crystal & space group & functional & result \\
\hline
Co3Pt4Ni & I4/mmm & MACE-MPA-0 (machine-learned potential) & Voigt–Reuss–Hill shear modulus 102.1 GPa; Young's modulus (Voigt–Reuss–Hill average) 267.2 GPa; elastic constant C$_{11}$ 345.9 GPa; elastic constant C$_{12}$ 192.6 GPa; elastic constant C$_{13}$ 186.1 GPa; elastic constant C$_{33}$ 284.6 GPa \\
Ta$_5$Cu$_4$Ge$_4$ & I4/m, tetragonal & PET-OMat-S (machine-learned potential) & Voigt–Reuss–Hill shear modulus 79.99 GPa; Young's modulus (Voigt–Reuss–Hill average) 208.4 GPa; Poisson's ratio ν$_H$ in the Hill approximation 0.303; v$_L$ (polycrystal) 4.802 km s⁻¹; transverse sound velocity v$_t$ of the polycrystalline aggregate 2.553 km s⁻¹; Debye temperature derived from elastic moduli 343.7 K \\
Pt4ZnAu3 & Fmm2 & PET-OMAD-S (machine-learned potential) & Voigt–Reuss–Hill shear modulus 36.83 GPa; Young's modulus (Voigt–Reuss–Hill average) 104.2 GPa; highest phonon frequency at q = 0 for the cell used in the calculation 180.6 1/cm; mixing energy relative to PtZn and PtAu in the Pmmn structure -7.573 meV per atom; Poisson's ratio ν$_H$ in the Hill approximation 0.414; v$_L$ (polycrystal) 3.619 km s⁻¹ \\
Fr$_2$NiH$_3$F & Fmm2, orthorhombic & PET-MAD-S 1.6 (machine-learned potential) & Voigt–Reuss–Hill shear modulus 3.62 GPa; Young's modulus (Voigt–Reuss–Hill average) 10.02 GPa; highest phonon frequency at q = 0 for the cell used in the calculation 2013 1/cm; mixing energy relative to Fr$_2$NiH$_4$ and Fr$_2$NiF$_4$ in the I4/mmm structure -24.83 meV per atom; Poisson's ratio ν$_H$ in the Hill approximation 0.385; v$_L$ (polycrystal) 1.976 km s⁻¹ \\